Simulation summary

Y2Al2Ge (space group Cmcm) by r²SCAN -> mean interband ε2 from 800 to 2500 nm 22
ZrHf<sub>12</sub>N<sub>7</sub> (space group R-3) by r²SCAN -> field gradient Vzz (Zr) 0.31 ×10²¹ V/m², field gradient's asymmetry (Zr) 0.00, quadrupole coupling size (Zr) 1.31 MHz, highest NQR line (Zr) 0.393 MHz
C15H18ClNO (space group P21) by r2SCAN+rVV10 -> electron effective mass 5.20 electron masses
C<sub>5</sub>H<sub>5</sub>BF<sub>3</sub>NO (space group P-1) by r2SCAN+rVV10 -> hole mass (at 3° from a) 1.4 m_e, hole mass (at 6° from the normal to the ac plane) 9.5 m_e
NiP<sub>2</sub>O<sub>7</sub> (space group C2) by r2SCAN+U -> electron effective mass 30.00 electron masses
Sn<sub>4</sub>La<sub>3</sub>Ba<sub>2</sub> (space group P2<sub>1</sub>/c) by r²SCAN -> states at the Fermi level per eV per atom of its element (Ba 5d) 0.19, states at the Fermi level per eV per atom of its element (La 5d) 0.42, states at the Fermi level per eV per atom of its element (La 4f) 0.031, states at the Fermi level per eV per atom of its element (Sn 5s) 0.007, states at the Fermi level per eV per atom of its element (Sn 5p) 0.10
MgMn<sub>5</sub>CrP<sub>6</sub>O<sub>24</sub> (space group P1) by HSE -> theoretical band gap 3.05 eV
In<sub>5</sub>Ba<sub>2</sub>P<sub>5</sub> (space group Pnma) by r2SCAN+rVV10 shifted to the HSE06 gap -> refractive index at long wavelengths 3.36, electronic permittivity 11.3, refractive index at 589 nm 4.07, birefringence at long wavelengths 0.115, birefringence at 589 nm 0.464, onset of direct absorption at 1 per μm 1.22 eV